Simulation summary

crystal  space group  case  method  remark  result
PbSb2O6-type strontium metaantimonate  -  -  r2SCAN+rVV10  -  K_0 106 GPa
CdI2-type silicon disulfide  -  -  HSE06+D3  -  clamped-ion dielectric permittivity ε(∞) 6.35; frequency of the softest optical mode at the Brillouin-zone center 252 cm-1; highest Γ-point phonon frequency including LO–TO splitting 619 cm-1
Zr₃WN₆  Ia3̄, #206  -  r2SCAN  -  volume per atom 12.5 A^3/atom
LuWO₄  P1̄, #2  -  r2SCAN+U  -  calculated band gap E_g 1.59 eV
ullmannite-type IrSbSe  P2₁3, #198  -  r2SCAN+rVV10  -  K_0 148 GPa
Sc₅SbS₄  Immm, #71  (011) slab  r2SCAN  -  workfunction 2.28 eV
Cu₂GeTeSe₂  Cmc2₁, #36  -  HSE06+D3  -  formation energy per atom -0.23 eV/atom
CaCd₃O₄  Imm2, #44  (010) slab  r2SCAN  -  surface formation energy 0.66 J/m2
gallium molybdate  Pbcn, #60  -  r2SCAN+U+rVV10  -  volume per atom 15.5 A^3/atom
KAlH₂  Cmcm, #63  -  r2SCAN's bands fitted to HSE06's (with spin-orbit coupling)  -  band-gap energy of the bands employed, from HSE06 with spin-orbit coupling (SOC) 1.77 eV
V₃N₂  R3̄c, #167  -  r2SCAN+DMFT at 600 K  with mostly assumed scattering  electronic thermal conductivity κ_e in the paramagnetic state at 600 K from DMFT 21.8 W/(m K)
potassium tetraselenoantimonate  R3c, #161  -  AMSET without the carriers' screening of phonons (r2SCAN's bands fitted to HSE06's, with spin-orbit coupling)  -  polar optical phonon (POP) fraction of intrinsic electron scattering at 600 K 87 %; n-type power factor anisotropy at 600 K (AMSET, best-axis peak over worst-axis value at the same doping) 1.0; (S²σ)_max along the best-performing axis (n-type, T = 600 K, AMSET) 1.2 μW/(cm K²); electron conductivity σ_n at 600 K (10¹⁹ electrons/cm³, AMSET) 6 S/cm; AMSET carrier mobility at an n-type doping level of 10¹⁹ cm⁻³ and T = 600 K 4 cm²/(V s)